crystal & space group & system & functional & remark & result \\
\hline
Si & Fd-3m & interstitial Cl at the 90° Shockley partial, Burgers vector 1/6⟨112⟩, line along ⟨110⟩, glide plane (111), core structure: glide set, with the double-period reconstruction, one defect per 15.4 Å of line & HSE06 on r²SCAN geometries & the same calculation in r2SCAN missed its lab check & defect–dislocation binding energy for q = +1, positive for attraction 1.75 eV \\
silicon carbide & P6_3mc & Ni_Si at a 90° Si-core Shockley partial on the (0001) basal plane, 4H polytype, Burgers vector 1/3⟨1-100⟩, line along ⟨11-20⟩, glide plane (0001), core structure: glide set, with the double-period reconstruction, one defect per 12.3 Å of line & HSE06 on r²SCAN geometries & the same calculation in r2SCAN missed its lab check in Si & dislocation binding energy for a Fermi level 0.6 eV above the valence band maximum, positive if attractive 3.30 eV; dislocation binding energy for a Fermi level 2.91 eV above the valence band maximum, positive if attractive 1.31 eV \\